Computed values

- hexagonal NSnTi2 [No. 194], (0001)-plane biaxial strain: +1%: r2SCAN meta-GGA electronic DOS in a window of about ±0.2 eV centered on the Fermi energy 0.708 states/eV per atom, E_strain 1.716 meV per atom, average in-plane normal stress (+ tensile, − compressive) 2.362 GPa